r2SCAN gives an O vacancy in a stack of amorphous SiO2 between TaN(001) electrodes with 4.0 more O per nm² (7.6 Å from the electrode's outer plane at interface 1, in the amorphous SiO2, at a site bonded to 2 Si, 8.0×10¹³ per cm²) (remark: one site in one model; in the electrode's N vacancy, the O ends in a void beside the site; not checked against measurements) an E_scav(O), this site → interstitial in the electrode interior (negative = exothermic) of 4.68 eV and an energy cost of moving oxygen from this site into an existing nitrogen vacancy in the electrode (negative when favourable) of 4.57 eV.